r²SCAN+rVV10 predicts that trigonal KYCu₂P₂ (P3̄m1, #164) has a formation enthalpy of -0.86 eV per atom.
HSE predicts that HoIr3O6 (C2/m) (remark: 4f levels left out) has a calculated lowest direct bandgap of 3.59 eV.
r²SCAN gives the orthorhombic BaAg₇Al(011) surface (Imm2, #44) a specific surface energy of 0.77 J/m^2.
r²SCAN predicts that tetragonal AgCuZnAlSe₄ (I4̄, #82) has a D_calc of 5.24 g/cm³, a decomposition energy (negative if stable) of 47 meV/atom, a cohesion energy of 3.33 eV per atom and an electronic DOS g(EF) of 0.67 per eV per atom.
r²SCAN+U gives triclinic V₆Si₂O₁₃ (P1̄, #2) a volume per atom of 11.3 A^3/atom.
r²SCAN+rVV10 predicts that the tetragonal LiHgTaS₄(001) surface (I4̄, #82) (remark: may be polar) has a specific surface energy of 0.80 J/m^2.
HSE gives trigonal KGa₅SnAsP₅ (P3m1, #156) (temperature: 300) a κL along c at 300 K (HSE06, phonon BTE) of 1.70 W/m·K.
Boltzmann equation in r²SCAN gives WO3 (C2) (temperature: 300) an isotropic average of the lattice thermal conductivity tensor at 300 K (Boltzmann transport, r2SCAN meta-GGA) of 3.23 W/m·K, a minimum principal component of κph(300 K) from the BTE at the r²SCAN level of 1.47 W/m·K, a highest-to-lowest directional ratio of lattice thermal conductivity κl at 300 K obtained by solving the BTE with r2SCAN force constants of 4.50, a mean phonon Γ/ω at 300 K (r2SCAN BTE) of 2.57 % and an off-diagonal share of the lattice thermal conductivity at 300 K from r2SCAN Boltzmann transport of 25.08 %.
GGA-PBEsol predicts that monoclinic Rb₂NaBiF₆ (P2₁/c, #14) (compare: mixture) has a band gap calculated with the PBEsol functional of 4.97 eV.
r²SCAN predicts that the (301) surface of ZnSb2 (Pna21) (remark: may be polar) has a specific surface energy of 0.46 J/m^2.
r²SCAN+rVV10 predicts that CsTlCdTe3 (Cc) has a D_calc of 5.65 g/cm³, a decomposition energy (negative if stable) of 28 meV/atom and a cohesion energy of 2.63 eV per atom.
Boltzmann equation in r²SCAN+rVV10 predicts that monoclinic CsAgIn₂Te₄ (C2/c, #15) (temperature: 300) has an isotropically averaged lattice contribution to the thermal conductivity at 300 K (vdW-corrected r2SCAN) of 0.34 W/m·K, a minimum principal component of κph(300 K) from the BTE at the r²SCAN level of 0.24 W/m·K, a highest-to-lowest directional ratio of lattice thermal conductivity κl at 300 K obtained by solving the BTE with r2SCAN force constants of 1.71, a mean phonon Γ/ω at 300 K (r2SCAN BTE) of 4.12 % and an off-diagonal share of the lattice thermal conductivity at 300 K from r2SCAN Boltzmann transport of 44.38 %.
r²SCAN+rVV10 gives the tetragonal ZnBe₃Se₄(114) surface (P4̄m2, #115) an ionization energy of 6.14 eV.
r²SCAN gives CaV4O11 (Cmcm) a magnetization M of 0.00 μ_B/atom.
GGA-PBEsol gives BaZnP2Se6 (P21) a formation enthalpy of -0.61 eV per atom.
isotropic Eliashberg theory in r²SCAN predicts that Nb5C4N (C2/m) has an isotropic Eliashberg Tc of 20.1 K.
r²SCAN gives cubic LiNi₂₀Si₂B₆ (Fm3̄m, #225) a formation enthalpy of -0.32 eV per atom.
r²SCAN gives monoclinic Mg₂CdV₂O₈ (P2₁/c, #14) a D_calc of 3.87 g/cm³, a decomposition energy (negative if stable) of 56 meV/atom and a cohesion energy of 5.33 eV per atom.
r²SCAN+rVV10 predicts that tetragonal CsBeSb (I4/mmm, #139) has a volume per atom of 38.2 A^3/atom.
r²SCAN predicts that monoclinic Ni₃Sc₁₂N₁₂H₂ (P2₁/m, #11) has a largest atomic magnetic moment of 0.66 Bohr magnetons, a magnetization of 0.03 T and a magnitude of the spin polarisation of the Fermi-level density of states of 31 %.
r²SCAN predicts that the (301) surface of FeIr8 (I4/mmm) has a specific surface energy of 2.43 J/m^2.
r²SCAN+rVV10 predicts that the monoclinic SrCaIn₄Sb₂As₂(210) surface (P2₁/m, #11) has a specific surface energy of 0.54 J/m^2.
HSE06, on the structure from r²SCAN+rVV10, of the electrons alone, at long wavelengths predicts that Rb2ErCl5 (Pnma) has a birefringence Δn calculated with HSE06 of 0.013 and an index of refraction calculated with HSE06 of 1.618.
r²SCAN gives tetragonal Na₂Si₂O₅ (I4₁, #80) a high-frequency dielectric constant of 2.23, a lowest optical phonon frequency of 69 cm-1, a highest zone-centre phonon wavenumber with the longitudinal-optical (LO) correction of 1132 cm-1 and a Pekar factor 1/ε∞ − 1/ε_0 of 0.243.
r²SCAN gives the tetragonal Eu₃Ta₂O₈(100) surface (I4₁/a, #88) (remark: may be polar) a specific surface energy of 0.95 J/m^2.
GGA-PBEsol gives trigonal Sc₄CON₂ (P3̄m1, #164) a bulk modulus B0 of 188 GPa.
vdW-DF-cx gives trigonal PtS₂ (P3̄m1, #164) a calculated VBM–CBM gap of 0.07 eV. When it is measured, the band gap is 0.95 eV.
r²SCAN gives CaMg8B12O3 (P3m1) a D_calc of 2.89 g/cm³, a decomposition energy (negative if stable) of 88 meV/atom, a cohesion energy of 4.97 eV per atom and an electronic DOS g(EF) of 0.16 per eV per atom.
r²SCAN gives triclinic Ba₂SiSb₄ (P1̄, #2) a r2SCAN BTE mean free path Λ50 at 50% thermal conductivity accumulation at 300 K of 21.3 nm and a proportion of heat-carrying phonon scattering due to four-phonon interactions in an r2SCAN BTE calculation at 300 K of 8.2 %.
r²SCAN+rVV10 gives Be3SiS5 (C2221) a bulk modulus B0 of 77 GPa.
HSE gives monoclinic GaAlO₃ (C2/m, #12) a formation enthalpy of -2.56 eV per atom.
r²SCAN gives the tetragonal HoPt₇Ge₂(001) surface (I4/mmm, #139) a specific surface energy of 1.36 J/m^2.